Simulation summary

Q: What does SevenNet-0 (machine-learned potential) give for a neutral V_Cd center in a sheet of cadmium(II) fluoride (CdF2) (fluorine-rich, 36 atoms/cell)?
A: The defect formation energy is -1.54 eV.

Q: What does LDA give for a neutral Ge_Si center (next to 3 Ge and 1 Sn) in SnGeSi in P3m1 (24-site supercell, all Δμ = 0 relative to the elemental phases) (remark: doubtful: it includes the strain energy of another functional's geometry)?
A: The defect formation energy is -0.24 eV.

Q: What does PET-OMat-S (machine-learned potential) give for a neutral V_Al center (next to 4 As) in Al2AsSb in P-4m2 (32-site supercell, all Δμ = 0 relative to the elemental phases)?
A: The defect formation energy is 3.57 eV.

Q: What does GGA-PBEsol give for a neutral Ga_Al center (site 2 of 4) in Al4GaN5 in R3m (40-site supercell, all Δμ = 0 relative to the elemental phases)?
A: The defect formation energy is 1.77 eV.